DFT results

Calculations on Ti<sub>3</sub>Si (P4<sub>2</sub>/n) (temp. 300 K) with r²SCAN (remark: metallic, and in good metals electrons carry most of the heat; the lattice part leaves out scattering by electrons, so may be too high) yield a lattice component of thermal conductivity (κ<sub>l</sub>) of 8.5 W/(m·K), a κ<sub>lat</sub> without phonon-isotope scattering of 8.7 W/(m·K), a lattice thermal conductivity κ<sub>L</sub> for 100 nm grains of 4.9 W/(m·K), a phonon thermal diffusivity of 3.8 mm²/s, a volumetric heat capacity at constant volume of 2.26 MJ/(m³ K) and a heat-capacity-weighted anharmonic linewidth-to-frequency ratio in percent of 0.60.
With r²SCAN, we obtain for BaSF (C2/m) (temp. 300 K) a lattice component of thermal conductivity (κ<sub>l</sub>) of 2.8 W/(m·K), a κ<sub>lat</sub> without phonon-isotope scattering of 2.8 W/(m·K), a lattice thermal conductivity κ<sub>L</sub> for 100 nm grains of 2.1 W/(m·K), a phonon thermal diffusivity of 1.7 mm²/s, a volumetric heat capacity at constant volume of 1.69 MJ/(m³ K) and a heat-capacity-weighted anharmonic linewidth-to-frequency ratio in percent of 2.5.
Calculations on NiTi<sub>2</sub>O<sub>5</sub> (Cmcm) (temp. 600 K) with r2SCAN+U yield a κ<sub>lat</sub> (a axis) of 5.0 W/(m·K), a lattice thermal conductivity along the b axis of 4.5 W/(m·K) and a lattice thermal conductivity along the c axis of 4.4 W/(m·K).
With r2SCAN+U, we obtain for NaFe(SeO<sub>4</sub>)<sub>2</sub> (C2/m) (temp. 300 K) a κ<sub>lat</sub> (a axis) of 1.7 W/(m·K), a lattice thermal conductivity along the b axis of 3.0 W/(m·K) and a lattice thermal conductivity along the c axis of 1.1 W/(m·K).
With r2SCAN+rVV10, we obtain for K4HgP2 (R-3m) (at 300 K) a lattice component of thermal conductivity (κ<sub>l</sub>) of 1.5 W/(m·K), a κ<sub>lat</sub> without phonon-isotope scattering of 1.5 W/(m·K), a lattice thermal conductivity κ<sub>L</sub> for 100 nm grains of 1.0 W/(m·K), a phonon thermal diffusivity of 1.3 mm²/s, a volumetric heat capacity at constant volume of 1.14 MJ/(m³ K) and a heat-capacity-weighted anharmonic linewidth-to-frequency ratio in percent of 3.8.
With r²SCAN, we obtain for Sr<sub>4</sub>GaRuO<sub>8</sub> (Cmmm) (temp. 300 K) a lattice component of thermal conductivity (κ<sub>l</sub>) of 4.7 W/(m·K), a κ<sub>lat</sub> without phonon-isotope scattering of 4.7 W/(m·K), a lattice thermal conductivity κ<sub>L</sub> for 100 nm grains of 3.5 W/(m·K), a phonon thermal diffusivity of 1.9 mm²/s, a volumetric heat capacity at constant volume of 2.51 MJ/(m³ K) and a heat-capacity-weighted anharmonic linewidth-to-frequency ratio in percent of 2.7.
Calculations on Mg<sub>2</sub>NiO<sub>3</sub> (Immm) (temp. 300 K) with r2SCAN+U yield a lattice component of thermal conductivity (κ<sub>l</sub>) of 32 W/(m·K), a κ<sub>lat</sub> without phonon-isotope scattering of 34 W/(m·K), a lattice thermal conductivity κ<sub>L</sub> for 100 nm grains of 15 W/(m·K), a phonon thermal diffusivity of 9.5 mm²/s, a volumetric heat capacity at constant volume of 3.41 MJ/(m³ K) and a heat-capacity-weighted anharmonic linewidth-to-frequency ratio in percent of 0.92.
Calculations on Fe2CoGe (F-43m) (at 600 K) with r²SCAN (remark: metallic, and in good metals electrons carry most of the heat; by PBEsol, their part is 56 W/(m K) at 300 K; the lattice part leaves out scattering by electrons, so may be too high) yield a lattice component of thermal conductivity (κ<sub>l</sub>) of 7.9 W/(m·K), a κ<sub>lat</sub> without phonon-isotope scattering of 8.0 W/(m·K), a lattice thermal conductivity κ<sub>L</sub> for 100 nm grains of 7.1 W/(m·K), a phonon thermal diffusivity of 2.3 mm²/s, a volumetric heat capacity at constant volume of 3.51 MJ/(m³ K) and a heat-capacity-weighted anharmonic linewidth-to-frequency ratio in percent of 1.9.
With r²SCAN, we obtain for La3NS3 (Pnma) (at 300 K) a κ<sub>lat</sub> (a axis) of 1.3 W/(m·K), a lattice thermal conductivity along the b axis of 3.6 W/(m·K) and a lattice thermal conductivity along the c axis of 1.4 W/(m·K).
Calculations on Sr<sub>2</sub>ZnN<sub>2</sub> (I4/mmm) (temp. 300 K) with r²SCAN yield a κ<sub>lat</sub> (a axis) of 6.7 W/(m·K), a lattice thermal conductivity along the b axis of 6.7 W/(m·K) and a lattice thermal conductivity along the c axis of 8.2 W/(m·K).
Calculations on TaOBr<sub>2</sub>Cl (C2/m) (temp. 600 K) with r2SCAN+rVV10 yield a lattice thermal conductivity along the b axis of 3.7 W/(m·K).
With r²SCAN, we obtain for BiTiRuO6 (P312) (at 300 K) a κ<sub>lat</sub> (a axis) of 2.8 W/(m·K), a lattice thermal conductivity along the b axis of 2.8 W/(m·K) and a lattice thermal conductivity along the c axis of 2.3 W/(m·K).
Calculations on YOF (Pnma) (temp. 600 K) with r²SCAN yield a lattice component of thermal conductivity (κ<sub>l</sub>) of 4.1 W/(m·K), a κ<sub>lat</sub> without phonon-isotope scattering of 4.1 W/(m·K), a lattice thermal conductivity κ<sub>L</sub> for 100 nm grains of 3.5 W/(m·K), a phonon thermal diffusivity of 1.4 mm²/s, a volumetric heat capacity at constant volume of 2.87 MJ/(m³ K) and a heat-capacity-weighted anharmonic linewidth-to-frequency ratio in percent of 4.8.
With r2SCAN+rVV10, we obtain for W3MoTe2Se6 (P-6m2) (at 600 K) a lattice component of thermal conductivity (κ<sub>l</sub>) of 15 W/(m·K), a κ<sub>lat</sub> without phonon-isotope scattering of 15 W/(m·K), a lattice thermal conductivity κ<sub>L</sub> for 100 nm grains of 8.4 W/(m·K), a phonon thermal diffusivity of 7.9 mm²/s, a volumetric heat capacity at constant volume of 1.86 MJ/(m³ K) and a heat-capacity-weighted anharmonic linewidth-to-frequency ratio in percent of 0.62.
With r²SCAN, we obtain for Mg<sub>3</sub>InGaO<sub>6</sub> (R3m) (temp. 300 K) a lattice component of thermal conductivity (κ<sub>l</sub>) of 23 W/(m·K), a κ<sub>lat</sub> without phonon-isotope scattering of 23 W/(m·K), a lattice thermal conductivity κ<sub>L</sub> for 100 nm grains of 13 W/(m·K), a phonon thermal diffusivity of 8.6 mm²/s, a volumetric heat capacity at constant volume of 2.63 MJ/(m³ K) and a heat-capacity-weighted anharmonic linewidth-to-frequency ratio in percent of 1.0.
With r²SCAN, we obtain for Ba<sub>2</sub>Ta<sub>2</sub>O<sub>7</sub> (Cmcm) (temp. 600 K) a lattice component of thermal conductivity (κ<sub>l</sub>) of 2.1 W/(m·K), a κ<sub>lat</sub> without phonon-isotope scattering of 2.1 W/(m·K), a lattice thermal conductivity κ<sub>L</sub> for 100 nm grains of 1.9 W/(m·K), a phonon thermal diffusivity of 0.80 mm²/s, a volumetric heat capacity at constant volume of 2.62 MJ/(m³ K) and a heat-capacity-weighted anharmonic linewidth-to-frequency ratio in percent of 6.3.